{"formula": "non-crystalline InGaZnO4 formed by cooling at 270 kelvin per picosecond", "case": "In atom (bonded to 5 O and 1 H; to 6 O without the defect; 1.93 Å from the defect) at an O vacancy holding two H (charge +2; as one H on metal and a hydroxyl; the missing O was bonded to 2 In and 2 Ga; nearest metals Ga at 1.8 Å, In at 2.0 Å, Ga at 2.4 Å, In at 2.6 Å and In at 3.7 Å)", "xc": "LAK on r²SCAN geometries", "remark": "such values missed their lab check, which had only other elements; a learned potential made the glass", "¹¹⁵In NMR quadrupolar coupling parameter C_Q [MHz]": -138}